r²SCAN with the gap of HSE06, with independent particles predicts that Sc3YO6 [Ia-3] has a largest principal value of the long-wavelength refractive index n_∞ of 1.96 and an oscillator energy in the single-oscillator model of refractive index dispersion of 10.0 eV.
r²SCAN with the gap of HSE06, with independent particles gives MoBi2O6 [Pca21] a largest principal value of the long-wavelength refractive index n_∞ of 2.43 and an oscillator energy in the single-oscillator model of refractive index dispersion of 6.7 eV.